zircon-type HfSiO$_{4}$, oxygen–silicon divacancy, charge -1, spin 1/2, about C1 symmetry, nucleus: Hf with 8 O at 2.05 to 2.27 Å, 2.05 Å from the atom with the most spin by r2SCAN on HSE06 geometries (remark: this charge is never the stable one; the isotropic part lacks core polarization) => isotropic hyperfine coupling constant of ¹⁷⁷Hf -8.31 MHz, axial hyperfine constant b of hafnium-177 with A∥ = a + 2b 2.70 MHz
ligand-dissociation step Ru(cyclo[CH$_{2}$CHCHCHCHCH])(CO)$_{3}$* ⟶ Ru(CO)$_{3}$* + cyclo[CH$_{2}$CHCHCHCHCH]* at the Ru(0001) surface by rev-vdW-DF2 (remark: this method puts whole depositions too far uphill) => ΔE of reaction with adsorbates at infinite separation -1.02 eV
SiI3OC(CH3)(CHC(CH3)(O)) adsorbed on Si-terminated MnP-type RhSi(011) (axes b < a < c) by rev-vdW-DF2 (remark: this method missed its lab check; a lower, chelated state may have been missed) => adsorption energy E$_{ads}$ (negative = bound) -2.52 eV, ΔE$_{form}$ against gas-phase CH$_{4}$, H$_{2}$O, SiH$_{4}$, HI and H$_{2}$ 0.39 eV
Si-H bond cleavage in Si(GeH$_{3}$)$_{2}$(SiH$_{3}$)-H (SiGe cluster model) by aqueous HF$_{2}$⁻, associative pathway, 3 additional explicit waters, etchant concentration 1 mol/L by LC-ωPBE-D3(BJ)/SMD//B3LYP-D4 (remark: this method missed its lab check) => free energy of the pre-reaction complex with respect to the isolated reactants at 25 °C 30.9 kJ/mol, Gibbs free energy of the first transition state (Si-F bond formation and 2 H transfers) relative to the separated reactants at 25 °C 74.0 kJ/mol, Gibbs free energy of the intermediate (adduct) relative to the separated reactants at 25 °C 73.3 kJ/mol, Gibbs free energy ΔG at 25 °C of the second transition state, in which the Si–H bond breaks and hydrogen is transferred, referenced to infinitely separated reactants 94.3 kJ/mol, Gibbs free energy of the product complex relative to the separated reactants at 25 °C -22.0 kJ/mol
V_O near the a-Al$_{2}$O$_{3}$/bixbyite-In$_{2}$O$_{3}$(001) interface, 2.4 Å into the bixbyite In2O3 from interface 1, total charge 0, reaction: the O vacancy + H2 → 2 H on its cations by r2SCAN+rVV10 + transition-state theory with a kT/h prefactor (remark: one path at one site in one model; the products have a lower arrangement; not checked against measurements) => log10 of the ZPE-corrected reverse rate constant in s⁻¹ at 125 °C -2.5, log10 of the ZPE-corrected reverse rate constant in s⁻¹ at 400 °C 4.1
hydroxyl-covered wurtzite-type ZnO(0001) bearing 5.6 bridge-bonded OH groups per square nanometer, surface O atom (bonded to 2 H and Zn; donating 2 H bonds to O; 0.6 Å above the adsorbate-free surface's top heavy atom) beside reacted BCl3 (split into BCl (on O) and 2 × Cl (on Zn)), at a coverage of 0.92/nm² by r2SCAN+rVV10 (remark: the slab has an unscreened polarization field; other products may be lower) => shortest O-H bond distance 0.98 Å, maximum O–H bond length 0.99 Å, d(O–Zn) 2.05 Å, d$_{min}$(H···O) as H-bond donor 1.74 Å
a-Si$_{3}$N$_{4}$ with an areal density of 4.3 per nm² for NH$_{2}$ and 4.3 per nm² for NH, tricarbonyl(trimethylenemethane)ruthenium adsorbed on a full inhibitor layer of 1,2,4-triazole (bound by triazole + NH2* → C2H2N3* + NH3; 3.4 per nm²), less one molecule per cell,, A = 1.16 nm² per cell by rev-vdW-DF2//r2SCAN+rVV10 (remark: not checked against measurements; one patch of a glass that a learned potential made; the slab has a lower form) => E$_{ads}$ of the molecule (negative = bound) -0.70 eV
anatase TiO2 with 1 Y for Ti and 1 interstitial Li in 8 formula units, lowest arrangement found, stress-free, space group P1, the ideal anatase cell's axes a ≤ b by DFT-PBEsol (remark: not checked against measurements; functionals give different space groups; the cell is polar, so this may be a frozen ferroelectric's response; includes local shifts around the defects) => ionic contribution to the polarization based on formal charges 12.6 μC/cm2
(-111)-oriented monoclinic HfO$_{2}$ after surface hydroxylation (2.3 × 10¹⁴ terminal and 2.3 × 10¹⁴ bridging OH groups/cm²), surface O atom (bonded to H and Hf, and to Mo of the adsorbate; accepting an H bond from O; 0.1 Å above the adsorbate-free surface's top heavy atom) beside intact adsorbed MoO2Cl2, at a coverage of 0.76/nm² by r2SCAN ΔSCF on r2SCAN+rVV10 geometries (remark: its lab check passed, but had no case like this) => oxygen 1s ionisation energy referred to the adsorbate-free surface's vacuum level after calibration against a single measured line 536.81 eV, ΔBE(O 1s) vs. the substrate peak 1.61 eV, initial-state contribution to the O 1s core-level shift relative to the substrate peak 0.67 eV, final-state (screening) contribution to the O 1s binding energy shift from the substrate line 0.94 eV
amorphous InGaZnO4 of low density (4.75 g/cm³), O atom (neighbours Ga at 1.86 Å (which has 4 O), Zn at 1.96 Å (4 O), In at 2.10 Å (4 O); 3.12 Å from the defect) at an O vacancy (charge +1; the missing O was bonded to 2 In and 1 Ga; nearest metals Ga at 1.9 Å, In at 2.0 Å, In at 2.5 Å, Ga at 3.3 Å and In at 3.7 Å) by LAK on r2SCAN geometries (remark: not checked against measurements; a learned potential made the glass; this form is never the stable one in HSE06) => ¹⁷O Fermi contact term -47.4 MHz, oxygen-17 principal hyperfine parameter A of smallest magnitude -37.0 MHz, intermediate-magnitude principal component of the oxygen-17 hyperfine interaction -37.6 MHz, largest-magnitude principal value of the ¹⁷O hyperfine tensor -67.7 MHz
Ti-doped tetragonal ZrO$_{2}$ (P42/nmc) with 9.38% of the cation sites substituted, 0 GPa, Zr$_{29}$Ti$_{3}$O$_{64}$ quasirandom supercell, single configuration by HSE06 on r2SCAN+rVV10 geometries (remark: not checked against measurements) => HOMO offset relative to the polar orthorhombic Pca2_1 phase, with levels aligned at the anions -0.11 eV, ΔE$_{C}$ relative to the polar Pca21 phase (aligned at the anions) 0.30 eV
reaction Ni(acac)* → Ni* + acac* on Si-terminated NiSi2(111), acac: acetylacetonate by harmonic transition-state theory on rev-vdW-DF2 (remark: this method missed its lab check on barriers; the barrier may be far too high, as the path may not begin at the reactant's lowest pose; an earlier saddle may be higher) => base-10 logarithm of the forward reaction rate constant in s⁻¹ at 200 °C 6.2, base-10 logarithm of the forward reaction rate constant in s⁻¹ at 300 °C 7.7, base-10 logarithm of the forward reaction rate constant in s⁻¹ at 400 °C 8.7, log₁₀(k_−1/s⁻¹), reverse step, per site with θ = 1 for each reacting adsorbate, T = 300 °C 7.9
reaction Mo((CH3)3CN)2* + O* → Mo(CH3C(CH2)(CH3)N)((CH3)3CN)* + OH* on Mo(111) by RPBE//rev-vdW-DF2 => energy barrier measured from the isolated adsorbed reactants 0.94 eV
SiMe3(NEt2) adsorbed on hydroxylated anatase TiO2(001), with 4.7 terminal OH per nm², coverage 0.78 per nm², reacted: SiC7H20N (with H from the surface, unbound) by RPBE-D3//r2SCAN+rVV10 (remark: not checked against measurements; the real surface's reconstruction is left out; other products may be lower) => energy of reactive adsorption from the gas phase, negative for exothermic adsorption -1.38 eV
amorphous In-Ga-Zn oxide (In:Ga:Zn = 10:1:1), O atom (bonded to 4 In at 2.08 to 2.48 Å), defect-free, quenched sample 3 by HSE06 on r2SCAN geometries (remark: such values missed their lab check; a learned potential made the glass) => ¹⁷O quadrupolar coupling constant C_Q -3.25 MHz
bare (0001)-oriented cobalt surface, O atom (bonded to H and C, and to Co of the surface) of intact adsorbed EtOH, at a coverage of 1.19/nm² by r2SCAN on r2SCAN+rVV10 geometries => Bader charge on O in the ground state -1.19 e, QTAIM charge of O in the presence of the core hole, including the hole's charge -0.82 e, number of electrons gained by the adsorbate on core-hole formation from Bader analysis, which overestimates the charge transfer 0.41
the gas-phase dissociation Fe(OH)(Me-amd) → Fe(OH) + Me-amd, Me-amd: N,N'-dimethylacetamidinato by ωB97M-V//ωB97X-D3(BJ) (remark: not checked against measurements; a ground state's spin is unsure) => bond dissociation energy D_0 4.18 eV
self-trapped-hole peroxide state (q = +2) in a-In-Ga-Zn-O with In:Ga:Zn = 3:1:1, on atoms within a few Å of an O site at the top of the valence band, originally bonded to Zn at 1.98 Å, Ga at 2.01 Å, In at 2.14 Å, In at 2.27 Å by HISS (remark: a learned potential made the glass; not checked against measurements, and a related check on crystals missed; a single hole may be bound too weakly; one site in one model) => effective correlation energy U -1.10 eV
C [#227], substitutional Cu dopant, charge state 0, 3 unpaired spins by DFT (r2SCAN) => onsite force constant Φ$_{ii}$ of the copper atom along any direction 31.8 eV/Å²
amorphous In-Ga mixed oxide with a molar In-to-Ga ratio of 1:1, H atom (neighbours In at 2.21 Å (which has 5 O); nearest O at 2.60 and 2.63 Å; H at 0.843 Å) at an O vacancy holding two H (charge +1; as H2; the missing O was bonded to 3 Ga; nearest metals Ga at 1.8 Å, Ga at 2.2 Å, Ga at 2.3 Å, Ga at 3.3 Å and In at 3.4 Å) by HSE06 on r2SCAN geometries (remark: not checked against measurements; a learned potential made the glass; it may ionize in a larger cell; this form is never the stable one in HSE06) => ¹H Fermi contact hyperfine coupling 181 MHz, ¹H HFCC (smallest-magnitude principal component) 173 MHz, second-strongest principal hyperfine coupling to the hydrogen-1 nucleus 174 MHz, ¹H A-tensor principal value (largest by absolute value) 196 MHz
α-cristobalite SiO2(101) with 4.9 single silanols per nm², C atom (in C8H11O2Si; bonded to 2 C and Si) of the adsorbed product of the step O-H* + SiPh(OMe)3 → O-SiPh(OMe)2* + MeOH, coverage 0.61 per nm² by HSE06 ΔSCF on r2SCAN+rVV10 geometries (remark: its lab check passed, but had no case like this; the product may have lower forms) => carbon 1s ionisation energy referred to the adsorbate-free surface's vacuum level after calibration against a single measured line 289.99 eV
the gas-phase dissociative ionization e⁻ + SiMe(vinyl) → Si(vinyl)⁺ + CH3 + 2 e⁻ by r2SCAN-D4//ωB97X-D3(BJ) (remark: not checked against measurements) => thermodynamic threshold energy at 0 K 9.80 eV
BN [#194], layered hexagonal structure, in tension along [0001], other stresses relaxed by r2SCAN+rVV10 => interatomic distance of the most elongated B-N neighbor pair at 0% strain in tension 1.443 Å, interatomic distance of the most elongated B-N neighbor pair at 1% strain in tension 1.443 Å, interatomic distance of the most elongated B-N neighbor pair at 2.5% strain in tension 1.443 Å, interatomic distance of the most elongated B-N neighbor pair at 5% strain in tension 1.443 Å, interatomic distance of the most elongated B-N neighbor pair at 7.5% strain in tension 1.443 Å, interatomic distance of the most elongated B-N neighbor pair at 10% strain in tension 1.443 Å
intermediate of the gas-phase reaction Al(CH3CH(CH3)O)(CH3)2 + SiH(OSiH3)3 → Al(Si(OSiH3)3)(CH3)2 + CH3CH(CH3)OH, singlet, whose only reacting bonds are the old Al-O and the new H-O; second reactant: a molecular model of a hydride; surface modeled: silica by ωB97X-D3(BJ) => length of the Al–O bond that is cleaved in the reaction 1.91 Å, Mayer bond order for the aluminum–oxygen bond that undergoes cleavage in the reaction 0.58, length of the H–Si bond that is cleaved in the reaction 2.22 Å, Mayer bond order for the hydrogen–silicon bond that undergoes cleavage in the reaction 0.27, d(Al–Si) for the bond formed by the reaction 3.13 Å, Al-Si MBO (bond formed on reaction) 0.03
gas-phase dissociative ionization e⁻ + Si(OMe)3(OEt) → Si(OMe)3 + OEt⁺ (rearranged) + 2 e⁻ by B2GP-PLYP-D3(BJ)//ωB97X-D3(BJ) (remark: not checked against measurements) => thermodynamic threshold energy at 0 K 11.60 eV
Si [#227], interstitial W at the Frank partial of interstitial type, Burgers vector 1/3⟨111⟩, line along ⟨110⟩, fault plane (111), core structure: 5/7 ring, with every atom fourfold, one defect per 15.4 Å of line by DFT (r2SCAN) => shortest bond length of W at the dislocation core in the 0 charge state 2.31 Å, Löwdin atomic charge of W at the dislocation core (defect charge state 0) 0.16 e, core-centre distance of the minimum-energy site, charge 0 0.9 Å, ΔV/V (Voronoi) of its most favorable site in the clean core (q = 0) 1.5 %
a-In-Ga-Zn-O (In:Ga:Zn = 1:2:1) containing an H_i defect, simulation cell of 171 atoms, sample ID 8, Fermi level at the conduction band bottom, energies vs. ½H$_{2}$ by HSE06 (relaxed in HSE06) (remark: a learned potential made the glass; not checked against measurements) => defect formation energy at the lowest-energy site, q = +1 -1.07 eV, formation energy at the most stable site in charge state -1 (hydride only at charge -1) -0.18 eV
amorphous indium gallium zinc oxide with an atomic ratio of In:Ga:Zn = 2:2:1, O atom (bonded to 2 In and 1 Ga; to 3 In and 1 Ga without the defect; 3.77 Å from the defect) at interstitial H (charge -1; as a hydroxyl; nearest metals Ga at 2.4 Å, In at 2.4 Å, Zn at 2.5 Å, Zn at 2.7 Å and In at 3.1 Å) by LAK on r2SCAN geometries (remark: such values missed their lab check; a learned potential made the glass; metals trap two of the electrons, and in HSE06 such forms are almost never as stable as charge +1; includes a lasting rearrangement of the glass) => ¹⁷O quadrupolar coupling constant C_Q 4.58 MHz
SiMe3(OMe) adsorbed on bare cubic TaN(100), distorted, coverage 0.65 per nm², intact by vdW-DF2 (remark: the same calculation in r2SCAN+rVV10 missed its lab check; the thin slab distorts; the surface is metastable, as it has a lower form; at best metastable, as a reacted form is lower in r2SCAN+rVV10) => adsorption energy (negative if bound) -0.79 eV
gaseous ClNO2, name: nitryl chloride by binary-encounter-Bethe (BEB) theory on Hartree-Fock orbitals with an ωB97M-V threshold (remark: not checked against measurements) => ionization rate constant K$_{iz}$ for Maxwellian electrons at T$_{e}$ = 2 eV 4.7e-17 m³/s, ionization rate constant K$_{iz}$ for Maxwellian electrons at T$_{e}$ = 3 eV 5.8e-16 m³/s, ionization rate constant K$_{iz}$ for Maxwellian electrons at T$_{e}$ = 5 eV 5.2e-15 m³/s, ionization rate constant K$_{iz}$ for Maxwellian electrons at T$_{e}$ = 10 eV 3.4e-14 m³/s
hfac* → CF$_{2}$C(O)CHC(CF$_{3}$)O* + F* on the Cu(111) surface, hfac: hexafluoroacetylacetonate by harmonic transition-state theory on r2SCAN+rVV10//rev-vdW-DF2 (remark: the same calculation in rev-vdW-DF2 missed its lab check on barriers) => base-10 logarithm of the forward reaction rate constant in s⁻¹ at 200 °C 4.0, base-10 logarithm of the forward reaction rate constant in s⁻¹ at 300 °C 5.5, base-10 logarithm of the forward reaction rate constant in s⁻¹ at 400 °C 6.5, log₁₀(k_−1/s⁻¹), reverse step, per site with θ = 1 for each reacting adsorbate, T = 300 °C 4.0
Rh [#225], Mn on Rh's site at the coherent twin boundary on (111) by DFT (r2SCAN) (remark: not checked against measurements) => segregation energy at the site closest to the fault plane (negative = bound) -0.048 eV, segregation energy at the lowest-energy site near the fault (negative = bound) -0.066 eV